Calculated properties

Compound, Space group, Functional, Result
Ag2SrF6, Cmcm, r²SCAN, rigidity modulus 12.9 GPa; Young's modulus 35.0 GPa; Poisson ratio (ν) 0.35; density 4.82 g cm⁻³; inverse volume compressibility 36.5 GPa; AU 2.2
HfY2CaO6, R3, r2SCAN+SOC, valence-band spin splitting 10 meV; α (VB spin splitting) 0.06 eV Å; spin splitting ΔCB 0.00 meV
VSi2O6, Pbca, r2SCAN+U, "m*h,∥c 11 mₑ; hole effective mass along the a axis 16 mₑ"
Cu3CrF8, C2, r2SCAN+U, total magnetic moment per atom 0.00 μB/atom
YBaBO4, P2_1/m, r²SCAN, rigidity modulus 27.0 GPa; Young's modulus 73.0 GPa; Poisson ratio (ν) 0.35; density 5.56 g cm⁻³; inverse volume compressibility 66.5 GPa; AU 6.5
Pb2ZrTiO6, P4mm, r2SCAN+SOC, valence-band spin splitting 13 meV; α (VB spin splitting) 0.39 eV Å; spin splitting ΔCB 0.00 meV
Cu4PdPa, F-43m, r²SCAN, reflectance trough wavelength 580 nm; dip reflectance 46 %
Cs3Sc2NpSe6, C2/m, HSE06, computed direct gap Eg^dir 1.77 eV
Bi8Pd3La4, P-4m2, r2SCAN+rVV10, "real part of the dielectric function at 633 nm 0.32; optical dielectric constant (imaginary part, 633 nm) 9.7"
Au5Pt2Ba12, C2/m, r²SCAN, heat of formation -0.62 eV/atom
C4H8Cd3N6O10S2, P21/c, r2SCAN+SOC, r2SCAN band gap with spin-orbit coupling 4.95 eV
AlGa2Pd4Mg, R-3m, r²SCAN, Vzz at the Mg nucleus -0.05 ×10²¹ V/m²; EFG asymmetry parameter η at the Mg site 0.00; absolute value of eQV_zz/h at the magnesium nucleus 0.235 MHz; highest Mg NQR frequency 0.071 MHz; Vzz at the Ga nucleus 1.22 ×10²¹ V/m²; EFG asymmetry parameter η at the Ga site 0.00